DFT results

rearranged form of amorphous HfO2 with F, then modified (added HF: 1.7 per nm²), recoil ejection of HfF5 from the surface, kick along the outward normal to the group HfF5 as a whole with ligands that it shared with its neighbours, which has 1 Hf-O and 4 F-Hf bonds to the surface and whose Hf lies 1.84 Å below the highest atom, 1.19 nm² cell at 0 K, one trajectory after a recoil of 10.25 eV
functional: r²SCAN molecular dynamics
remark: may be off, as the trajectory didn't conserve energy well; a learned potential made the glass
θ of ejected HfF₄ (from the normal, on clearing the surface): 41 °
E∥ of HfF₄ as it clears the surface: 0.40 eV
rotation-vibration kinetic energy of the HfF₄ fragment as it breaks free of the surface: 0.59 eV
substrate kinetic energy as HfF₄ escapes from the surface: 2.42 eV
max. displacement in the slab as the HfF₄ group gets clear: 2.78 Å

I-modified (100) Si (2×1 reconstruction, starting termination of one H per dimer atom, 1.7 I-for-H substitutions per nm²), recoil ejection of SiI from the surface, kick along the outward normal to the group SiI as a whole, which has 3 Si-Si bonds to the surface and whose Si lies 2.28 Å below the highest atom, 1.18 nm² cell at 0 K, one trajectory after a recoil of 31.24 eV
functional: r²SCAN molecular dynamics
angle between the flight direction and the surface normal as the Si comes clear: 30 °
E∥ of Si as it clears the surface: 0.16 eV
slab kinetic energy as the Si atom clears the surface: 0.69 eV
largest displacement of any substrate atom when the silicon atom breaks free of the surface: 0.76 Å